1. Ba2 Bi3 Li1 (P4/nmm): r2SCAN+rVV10 E_form -0.86 eV atom⁻¹